Simulation summary

Pt6SiGe2 (P-6)
functional: r²SCAN
remark: doubtful: the cell and its end members may not have kept one structure
mixing enthalpy with respect to P-62m Pt2Ge and P-62m Pt2Si: 4.165 meV per atom